Simulation summary

crystal & case & theory & remark & energy referenced to the AbbA BccB configuration [meV per unit cell] & perpendicular distance between facing atomic planes of neighbouring layers [Å] & electrostatic potential step Δφ across the slab (vacuum above minus below) [mV] \\
\hline
a parallel bilayer of GaSe-type GaTe with its upper layer shifted 1/6 of the cell's long diagonal from AbbA AbbA stacking & sites lettered from the bottom, anions in capitals, AbbA BccB is at 1/3 & r²SCAN+rVV10 & not checked against measurements & 52.07 & 3.998 & -6.5 \\